| compound | space group | case | method | result |
|---|---|---|---|---|
| Rb2InGaH4 | Amm2 | - | optB88-vdW | formation energy per atom -0.23 eV/atom |
| Cu4ZrS4 | I-42m | -1.6% biaxial strain in the (110) plane | DFT (r2SCAN) | E(ε) − E(0) 4.471 meV per atom; direction-averaged in-plane stress σip (positive for tension) -2.497 GPa |